Rb2CrCl2F4 in No. 139 by a test of r2SCAN+U's magnetic order (no splitting calculated) → mean altermagnetic splitting in HSE06 0.000 eV